Computed values

CrMgRbF6 (Imma, no. 74) was studied in r2SCAN+U, where its m*_h,b equals 4.2 m0.
Within r2SCAN+U, Na6MnF12 (P-1) is found to have a hole band mass in a direction inclined at 2° to [001] of 27 m0.
GdCu2O4 (C2/c) was studied in r2SCAN, where its m*_h,b equals 3.8 m0, its hole effective mass at 19° from the a* axis equals 6.1 m0 and its hole band mass in a direction inclined at 19° to [001] equals 12 m0.
blossite (V2Cu2O7) was studied in r2SCAN, where its effective mass of holes in the c direction equals 5.7 m0, its m*_h,b equals 7.8 m0 and its m_h* along a equals 13 m0.
Within r2SCAN, NASICON-type Li3In2P3O12 (R-3, no. 148) is found to have a valence-band hole effective mass within the ab plane of 12 m0 and an effective mass of holes in the c direction of 7.7 m0.
Within r2SCAN, Sc3HoNa4Se8 (R-3m, no. 166) is found to have a valence-band hole effective mass within the ab plane of 0.45 m0 and an effective mass of holes in the c direction of 4.4 m0.
Within r2SCAN, TbHP4O12 (P2_1/c, no. 14) is found to have a m* of holes at 5° from the normal to (001) of 34 m0.
Be4FrAs3 (P4/mmm, no. 123) was studied in r2SCAN, where its valence-band hole effective mass within the ab plane equals 0.26 m0 and its effective mass of holes in the c direction equals 3.2 m0.
Within r2SCAN, Li6GdB3O9 (P2_1/c, no. 14) is found to have a m*_h,b of 1.5 m0, a hole effective mass at 5° from the a* axis of 3.1 m0 and a hole band mass in a direction inclined at 5° to [001] of 6.5 m0.
PaTl2CsBr8 (P2/m, no. 10) was studied in r2SCAN+rVV10, where its m*_h,b equals 2.6 m0, its m* of holes at 19° from the normal to (001) equals 3.6 m0 and its hole effective mass at 19° from the a axis equals 18 m0.
CoP2O6 (C2/c, no. 15) was studied in r2SCAN+U, where its hole band mass in a direction inclined at 11° to [001] equals 39 m0 and its m*_h,b equals 49 m0.
KMnP3O9 (R3) was studied in r2SCAN+U, where its valence-band hole effective mass within the ab plane equals 49 m0 and its effective mass of holes in the c direction equals 17 m0.